Computed values

compound; space group; case; functional; remark; photon energy at which absorption reaches 1 per μm [eV]
BaSrAs2; P63/mmc; -; r2SCAN+rVV10 with independent particles and r2SCAN+rVV10's gap, where absorption reaches 1 per μm; -; 0.52
Li2Ba3CuAs3; #187; gap: HSE06, wavelength: 589, thickness: 500; PBE with independent particles and HSE06's gap, where absorption reaches 1 per μm; by direct transitions alone, 0.09 eV above the indirect gap; 1.19
1T-SnSeS; -; -; r2SCAN+rVV10 with independent particles and r2SCAN+rVV10's gap, where absorption reaches 1 per μm; by direct transitions alone, 0.56 eV above the indirect gap; 1.76
LiPS4; #12; gap: HSE06, wavelength: 589, thickness: 500; r2SCAN+rVV10 with independent particles and HSE06's gap, where absorption reaches 1 per μm; by direct transitions alone, 0.39 eV above the indirect gap; 3.82
CsAu3S2; #164; -; an independent-particle absorption spectrum (r2SCAN, shifted to HSE06's gap); by direct transitions alone, 0.19 eV above the indirect gap; 3.06
Ag2BaSe2; #164; -; r2SCAN+rVV10 with independent particles and r2SCAN+rVV10's gap, where absorption reaches 1 per μm; -; 1.18
CaIn2P2; #194; -; r2SCAN with independent particles and HSE06's gap, where absorption reaches 1 per μm; by direct transitions alone, 0.38 eV above the indirect gap; 1.50
Tl2TiF6; P-3m1; gap: HSE06, wavelength: 225, thickness: 500; r2SCAN+rVV10 with independent particles and HSE06's gap, where absorption reaches 1 per μm; by direct transitions alone, 0.13 eV above the indirect gap; 5.02